## AlGaCaS₄ (P4/nbm)
r²SCAN results
heat of formation: -1.48 eV atom⁻¹